First-principles data

Compound & System & Theory & Remark & ε(+2/+1) − E_VBM, a-La2O3 [eV] & E_c − E(+2/+1), amorphous La2O3 [eV] & ε(+2/+1) − E_VBM, a-SiO2 [eV] & E_c − E(+2/+1), amorphous SiO2 [eV] & ε(-1/-2) − E_VBM, a-La2O3 [eV] & E_c − E(-1/-2), amorphous La2O3 [eV] \\
\hline
V_O defect in the interface region of a-La2O3 on a-SiO2 & 6.0 Å from interface 1 in a-SiO2, coordinated by 2 Si & HSE06 & one site in one model; a metastable level; this method missed its lab check & 0.67 & 4.06 & 2.66 & 4.81 & 4.32 & 0.41 \\